## monoclinic Ca5S4Se [C2/m], +0.75% shear, axes [001] and [010]
r2SCAN results
calculated smallest direct gap: 3.135 eV